DFT results

With PBEsol+D3, we obtain for P substituting for O in rhombohedral barium bismuthate (1 out of 18) (remark: doubtful: it includes the strain energy of another functional's geometry) a substitution energy E_sub of 4.7 eV.

With PBEsol, we obtain for Pd substituting for Au in Au2Ti (I4/mmm) (1 out of 18) a substitution energy E_sub of -0.6 eV.

Calculations on I substituting for Se (next to 4 Cd) in Hg3Cd3S4Se2 (P3m1) (1 out of 6) with PBEsol yield a substitution energy E_sub of 0.5 eV.

With PBEsol, we obtain for W substituting for Al (site 2 of 2) in D022 NbAl3 (I4/mmm) (1 in 27) a substitution energy E_sub of 2.6 eV.

With rev-vdW-DF2, we obtain for N substituting for S (next to 3 Ti) in PtTiS4 (P-3m1) (1 out of 16) a substitution energy E_sub of 1.2 eV.

With PBEsol, we obtain for Cl substituting for P in HfZrAsP (P-6m2) (1 in 8) a substitution energy E_sub of 2.0 eV.

With r2SCAN-L, we obtain for Ge substituting for In (site 2 of 4) in GaIn3As4 (Amm2) (1 out of 12) (remark: doubtful: it includes the strain energy of another functional's geometry) a substitution energy E_sub of 1.2 eV.

With SCAN+rVV10, we obtain for Pb substituting for Sn in Sn2TiBa3O9 (P-3m1) (1 out of 4) (remark: doubtful: it includes the strain energy of another functional's geometry) a substitution energy E_sub of 3.1 eV.

Calculations on Fe substituting for V in MgV2P2O10 (C2/m) (1 in 6) with r2SCAN+rVV10 (remark: doubtful: it includes the strain energy of another functional's geometry) yield a substitution energy E_sub of 4.4 eV.

Calculations on O substituting for N in MoHf4C3N2 (R-3m) (1 out of 6) with LDA (remark: doubtful: it includes the strain energy of another functional's geometry) yield a substitution energy E_sub of -1.6 eV.

With PBEsol, we obtain for P substituting for Se in Zn2CdSSe2 (I-4m2) (1 out of 10) a substitution energy E_sub of 1.9 eV.

With SOGGA11, we obtain for Zn substituting for Au in InAuHf (Cmcm) (1 out of 10) (remark: doubtful: it includes the strain energy of another functional's geometry) a substitution energy E_sub of 1.1 eV.